DFT results

compound, space group, case, theory, result
Ni7W6, "R-3m, #166", +0.5% biaxial strain parallel to (0001), r2SCAN-L, density of states within about 0.4 eV of the Fermi level 1.085 states/eV per atom
Al2AuCo2IrMn2, "Imma, #74", -, r²SCAN, density of states within about 0.4 eV of the Fermi level 0.292 states/eV per atom; spin polarisation near the Fermi level 50.60 %; largest spin moment on one atom 3.616 μB
Ti7CoCu8, Pmm2, +1.5% uniaxial strain along [001], r²SCAN, "density of states within about 0.4 eV of the Fermi level 0.616 states/eV per atom; energy relative to the unstrained cell 0.825 meV/atom; uniaxial stress, positive in tension 1.414 GPa"
GaRu2Zn, "I4/mmm, #139", in the unit cell of Fe2ZnGa, r²SCAN, density of states within about 0.4 eV of the Fermi level 0.834 states/eV per atom
beta-NbPt3, -, at a pressure of 10 GPa, LDA, density of states within about 0.4 eV of the Fermi level 0.515 states/eV per atom
Nb11Ti, "Cmmm, #65", [100] axis strained uniaxially by -3%, HISS, density of states within about 0.4 eV of the Fermi level 1.081 states/eV per atom
RhV, "Pmma, #51", -, PBEsol, density of states within about 0.4 eV of the Fermi level 1.116 states/eV per atom; shear modulus (Hill average) 96.29 GPa; Young's modulus (Hill average) 256.8 GPa; Poisson's ratio (Hill average) 0.334; longitudinal speed of sound in a polycrystal 6.307 km/s; transverse speed of sound in a polycrystal 3.152 km/s
C4NbW2Zr, "Imma, #74", "ordered, space group Imma, 46% unlike pairs", r²SCAN, density of states within about 0.4 eV of the Fermi level 0.338 states/eV per atom; energy relative to the P2/m order -0.520 meV/atom
CCrMnSc2Si2, "Cm, #8", "ordered, space group Cm, 100% unlike pairs", AM05, density of states within about 0.4 eV of the Fermi level 0.647 states/eV per atom; spin polarisation near the Fermi level 2.53 %; largest spin moment on one atom 0.920 μB
NaAgBaCoV2O8, P3m1, -, r²SCAN, density of states within about 0.4 eV of the Fermi level 0.188 states/eV per atom; spin polarisation near the Fermi level -100 %; largest spin moment on one atom 2.665 μB
AgFe2SbTe4, Aem2, -2.4% biaxial strain in the (001) plane, PBEsol, "density of states within about 0.4 eV of the Fermi level 0.779 states/eV per atom; spin polarisation near the Fermi level 2.08 %; largest spin moment on one atom 2.654 μB; energy relative to the unstrained cell 3.969 meV/atom; mean in-plane stress, positive in tension -0.926 GPa"
Ti4ZnCd, Pmmn, -, HSE06, density of states within about 0.4 eV of the Fermi level 0.453 states/eV per atom